Calculated properties

Task: estimate the PBEsol result for TaZr2P3 (I4/mmm).
Answer: elastic constant C33 409.3 GPa, elastic constant C44 47.90 GPa, Poisson's ratio (Hill average) 0.275, longitudinal speed of sound in a polycrystal 6.120 km/s, transverse speed of sound in a polycrystal 3.408 km/s and elastic Debye temperature 438.1 K